{"compound": "rhombohedral Sb (0001)/rhombohedral Ba3Nb2O8 (0001) junction", "method": "r2SCAN+rVV10", "minimum distance across the interface d_min [angstrom]": 3.57, "interface dipole (ID) [eV]": 0.64}
{"compound": "Td-TaIrTe4 (001)/orthorhombic TiSi (001) junction", "method": "r2SCAN+rVV10", "interface separation energy [J/m²]": 0.89, "minimum distance across the interface d_min [angstrom]": 2.62, "work function difference (TaIrTe4 minus TiSi) [eV]": 0.59}
{"compound": "Fm-3m Mg2Si(111) on F-43m BeTe(110)", "method": "r2SCAN+rVV10 with HSE06 band edges", "valence band offset Ev(Mg2Si) − Ev(BeTe) [eV]": 1.10, "conduction band offset Ec(Mg2Si) − Ec(BeTe) [eV]": -0.74}
{"compound": "crystalline MoZrN2 on amorphous ZrO2", "method": "r2SCAN with HSE06 band edges", "remark": "a learned potential made the glass; doubtful", "p-type barrier height [eV]": 4.114}
{"compound": "orthorhombic SrBi2Ta2O9 (110)/1:2 ordered perovskite Ba3MgNb2O9 (10-12) junction", "method": "r2SCAN+rVV10", "interface separation energy [J/m²]": 1.73, "minimum distance across the interface d_min [angstrom]": 1.99, "interface dipole (ID) [eV]": 0.19}
{"compound": "Ba3Al on amorphous Al2O3", "method": "DFT (r2SCAN)", "remark": "a learned potential made the glass", "work function of the separated electrode [eV]": 2.340}
{"compound": "amorphous Ga0.6Al0.4O1.5/4H-SiC stack", "method": "DFT (r2SCAN)", "remark": "a learned potential made the glass", "density of the dielectric [g cm⁻³]": 4.226, "electronic dielectric constant of the gate insulator": 3.096}
{"compound": "Mo (110) in contact with La2SiO5 (−101)", "method": "r2SCAN+rVV10", "interfacial distance [angstrom]": 1.71}
{"compound": "ZrIr3 on top of GaAs (100)", "method": "r2SCAN with HSE06 band edges", "remark": "this method failed its lab check", "n-type barrier height [eV]": 0.25, "p-type barrier height [eV]": 0.97}
{"compound": "amorphous La0.6Y0.4O1.5/GaN stack", "method": "DFT (r2SCAN)", "remark": "a learned potential made the glass", "density of the dielectric [g cm⁻³]": 5.684, "electronic dielectric constant of the gate insulator": 4.064}
{"compound": "chalcopyrite CuAlTe2 (001)/cubic ZnTe (100) junction, lattice match 2", "method": "r2SCAN+rVV10", "interface separation work (W_sep) [J/m²]": 1.69, "closest atomic contact across the interface [angstrom]": 2.57, "interfacial dipole step Δ_dip [eV]": -0.04}
{"compound": "TiB on top of CdTe (001)", "method": "r2SCAN with HSE06 band edges", "remark": "this method failed its lab check", "n-type barrier height [eV]": 0.42, "p-type barrier height [eV]": 0.82}